* Mg2BeAsBr3 (space group P-3m1): G0W0 with spin-orbit coupling calculated band-gap energy 2.73 eV
* Si2N2Te (space group Cmc21): DFT-HSE06 calculated band-gap energy 2.00 eV
* Ca(OH)2 (space group P-3m1): DFT-r2SCAN calculated band-gap energy 4.90 eV
* K5AgPb3I12 (space group Pm): HSEsol calculated band-gap energy 3.46 eV
* Cu2Cd2Zn5GeS10 (space group Pmm2): an optimally tuned hybrid with spin-orbit coupling calculated band-gap energy 1.26 eV
* Sr4Ta2O9 (space group P-3c1): DFT-HSE06 calculated band-gap energy 5.79 eV [expt.: Sr4Ta2O9 (cubic): band gap 4.81 eV (powder)]
* Ti5O(AsO4)6 (space group R-3): DFT-HSE06 calculated band-gap energy 4.89 eV
* Mg5PtV12O36 (space group P-1): DFT-HSE06 calculated band-gap energy 2.14 eV
* BaMn4FeGe2Sb (space group P4mm): DFT-r2SCAN calculated band-gap energy 0.00 eV
* Ga4Te3Se (space group P6_3/mmc): DFT-HSE06 calculated band-gap energy 1.04 eV
* CaIn2P2 (space group R-3m): HSE06+D3 calculated band-gap energy 1.23 eV
* KBiO3 (space group P-31c): DFT-HSE06 calculated band-gap energy 2.67 eV [expt.: KBiO3 (phase not stated): band gap 2.04 eV]
* AlMo3Si2(NH)2(OH)N6 (space group Cm): r²SCAN+D4 calculated band-gap energy 1.27 eV
* B4ON3F (space group Pnma): r²SCAN+rVV10 calculated band-gap energy 5.29 eV
* Y2Se3 (space group C2/m): r²SCAN+rVV10 calculated band-gap energy 1.68 eV
* Ac4Be3O9 (space group Aem2): DFT-HSE06 calculated band-gap energy 5.42 eV
* Mg4As2Te (space group I-4m2): HSE06+D3 calculated band-gap energy 2.32 eV
* RbBa2Ni5Ge5 (space group P4/nmm): DFT-HSE06 calculated band-gap energy 0.00 eV
* SrCaNCl (space group R3m): DFT-HSE06 calculated band-gap energy 3.14 eV
* LiBiO2(OH)2 (space group P1): DFT-HSE06 calculated band-gap energy 2.86 eV
* Rb3Tl4I7 (space group R3): DFT-r2SCAN calculated band-gap energy 3.44 eV
* AlGeSbO6 (space group P4_2nm): DFT-HSE06 calculated band-gap energy 3.99 eV
* RbTa8C4Se8 (space group R3m): DFT-r2SCAN calculated band-gap energy 0.00 eV
* La3MnW5ReO24 (space group P1): HSEsol calculated band-gap energy 3.56 eV